Computed values

Formula & Symmetry & Case & Functional & Result \\
\hline
Al2TeSe2 & I41md & - & r2SCAN+rVV10 & formation energy from the elements -0.85 eV/atom \\
NaNb$_2$O$_4$ (sodium niobium oxide) & Pbcm, orthorhombic & - & DFT-r2SCAN & formation energy from the elements -2.56 eV/atom \\
Li2ZnSnS4 & I-4 & (100) surface & RPBE & adsorption energy of atomic hydrogen at the GGA-RPBE level 0.38 eV \\
Cu$_8$Mn$_7$PdO$_{16}$ (copper manganese palladium oxide) & P$\bar{1}$, triclinic & - & r2SCAN+U & volume per atom 11.7 Å³/atom \\
rhombohedral bismuth selenide & - & - & r2SCAN+D4 & energy cost of exfoliation per unit area (ΔE$_{exf}$) 15.6 meV/Å^2 \\
chalcopyrite Ga$_2$SbAs & - & - & HSE06+D3 & net magnetic moment μ 0.00 Bohr magnetons per atom \\
Ag$_2$HgGeSe$_2$S$_2$ & C2, monoclinic & - & HSE06 with spin-orbit coupling where it matters, at 300 K & HSE06 hole DOS mass 0.85 mₑ \\
Li$_5$Ti$_3$O$_8$ (lithium titanium oxide) & C2, monoclinic & - & DFT-r2SCAN & volume per atom 8.9 Å³/atom \\
Hf$_5$ZrN$_5$ (hafnium zirconium nitride) & C2/m, monoclinic & B$_\text{i}$ & DFT-r2SCAN & binding energy for single-B insertion 1.82 eV; volume change on inserting one B atom 4.8 Å^3; change in total magnetization of the cell upon insertion of one B atom 0.00 μ_B \\
TiVB2 & Amm2 & - & DFT-r2SCAN & volume per atom 9.7 Å³/atom \\
intermetallic Hf$_2$VFeAl$_2$ & Cmcm, orthorhombic & - & DFT-r2SCAN & ρ 8.70 g/cm³; ΔE vs. competing phases 46 meV/atom; energy of cohesion 5.23 eV/atom; N(E$_F$) 0.72 per eV per atom \\
CaLa$_2$Se$_4$ (calcium lanthanum selenide) & I$\bar{4}$2d, tetragonal & - & the study of doping limits (r2SCAN, against HSE06's band edges) & n-type doping limit below the conduction band minimum 0.03 eV; Fermi-level limit for hole doping, measured upward from the top of the valence band 1.28 eV; doping limit (lesser of n-type and p-type) 0.03 eV \\
KCdAs & P63/mmc & - & DFT-r2SCAN & ρ 4.22 g/cm³; ΔE vs. competing phases 18 meV/atom; energy of cohesion 2.14 eV/atom \\
RbYCdS3 & Cmcm & - & G0W0@r2SCAN (with r2SCAN's spin-orbit coupling added) & calculated minimum direct band gap (G0W0+SOC) 4.28 eV; calculated energy difference between the lowest direct and fundamental quasiparticle gaps (G₀W₀ including spin–orbit coupling) 0.00 eV \\
CdMn$_{15}$O$_4$F$_{24}$ & Cm, monoclinic & - & r2SCAN+U & net magnetic moment μ 0.00 Bohr magnetons per atom \\
Sc$_2$TiN (scandium titanium nitride) & Immm, orthorhombic & (105) facet & r2SCAN+rVV10 & work function Φ 3.00 eV \\